First-principles data

## Ti₂Au in I4/mcm
hybrid DFT (HSE06) results
DOS within ~0.2 eV of EF: 0.971 states/eV per atom